Calculated properties

Formula	Symmetry	Case	Theory	WF [eV]
Li<sub>2</sub>SiSb (221)	P4/mmm, No. 123	-	DFT (r2SCAN)	3.60
Sc<sub>3</sub>GeTe<sub>2</sub> (001)	Immm, No. 71	-	r2SCAN+rVV10	3.53
CdIn (112)	P4/mmm, No. 123	-	r2SCAN+rVV10	4.03
Ca2Sc6S9	P-31m	(2-1-12) surface	r2SCAN+rVV10	2.98
Au<sub>2</sub>Bi<sub>3</sub> (10-10)	P6<sub>3</sub>/mmc, No. 194	-	r2SCAN+rVV10	4.01
TlBaCu<sub>4</sub>Se<sub>4</sub> (131)	Cmmm, No. 65	-	DFT (r2SCAN)	4.49
Zr<sub>6</sub>Ti<sub>2</sub>Re (110)	C2/m, No. 12	-	DFT (r2SCAN)	3.38
YRu2Si2	I4/mmm	(105) surface	r2SCAN+rVV10	3.83
Sc<sub>3</sub>InO<sub>2</sub> (101)	Pmmn, No. 59	-	DFT (r2SCAN)	3.51
Mo<sub>3</sub>B<sub>4</sub> (150)	Immm, No. 71	-	DFT-PBEsol	4.95
ScMgAl<sub>2</sub> (116)	P4<sub>2</sub>/mmc, No. 131	-	r2SCAN+rVV10	3.73
Li2Rh3Si5	Ibam	(011) surface	DFT (r2SCAN)	4.59